DFT results

MnPd4Al (No. 65)
functional: r²SCAN
nearest-neighbour Mn–Pd distance: 2.60 Å
nearest-neighbour Pd–Al distance: 2.60 Å

Cs5HgBi2 (No. 15)
functional: r2SCAN+rVV10
nearest-neighbour Hg–Bi distance: 2.92 Å
nearest-neighbour Cs–Hg distance: 3.76 Å
nearest-neighbour Cs–Bi distance: 3.82 Å

PbMnPuO5 (P-1)
functional: r2SCAN+U
nearest-neighbour Pu–O distance: 1.96 Å
nearest-neighbour Mn–O distance: 1.98 Å
nearest-neighbour Pb–O distance: 2.33 Å

NbPt8Ga2 (No. 12)
functional: r²SCAN
number of 4d electrons per niobium atom in filled states: 4.0
EF-referenced center of mass of the occupied Nb 4d partial DOS: -3.48 eV
number of 5d electrons per platinum atom in filled states: 9.0
EF-referenced center of mass of the occupied Pt 5d partial DOS: -3.42 eV
number of 4s electrons per gallium atom in filled states: 1.1
EF-referenced center of mass of the occupied Ga 4s partial DOS: -7.63 eV

Rb3Ac2PuTe6 (C2/m)
functional: r2SCAN+rVV10
E_above_hull: 5 meV/atom
E_coh per atom: 4.06 eV atom⁻¹
crystal density: 5.73 g/cc
formation enthalpy with spin-orbit coupling: -1.640 eV atom⁻¹

BaBi2SnS6 (No. 146)
functional: r2SCAN+rVV10
crystal density: 5.28 g/cc

La3Ru2Cu4 (No. 12)
functional: r²SCAN
ε2 at 3 eV excluding the intraband (Drude) term: 15
ε2 at 5 eV excluding the intraband (Drude) term: 5.6

YScCu2As4 (P4mm)
functional: r²SCAN
Fermi-level DOS projected onto Y 4d orbitals (per eV per Y atom): 0.15
Fermi-level DOS projected onto Sc 3d orbitals (per eV per Sc atom): 0.20
Fermi-level DOS projected onto Cu 3d orbitals (per eV per Cu atom): 0.10
Fermi-level DOS projected onto As 4s orbitals (per eV per As atom): 0.022
Fermi-level DOS projected onto As 4p orbitals (per eV per As atom): 0.24

TaZnGaAl (No. 119)
functional: r²SCAN
ε2 at 3 eV excluding the intraband (Drude) term: 21
ε2 at 5 eV excluding the intraband (Drude) term: 18

Na5CuO2S (No. 123)
functional: HSE06
calculated energy gap: 3.14 eV

AcIr3Ge2 (No. 191)
functional: r²SCAN
CIE 1976 lightness: 81
CIE 1976 a* coordinate: -3
CIELAB yellow-blue coordinate b*: 16
CIELAB chroma: 16

C20H36N4O10 (P-1)
functional: r2SCAN+rVV10
average atomic basin volume of carbon from Bader analysis: 8.1 Å^3
average atomic basin volume of hydrogen from Bader analysis: 5.1 Å^3
average atomic basin volume of oxygen from Bader analysis: 16.9 Å^3
average atomic basin volume of nitrogen from Bader analysis: 13.7 Å^3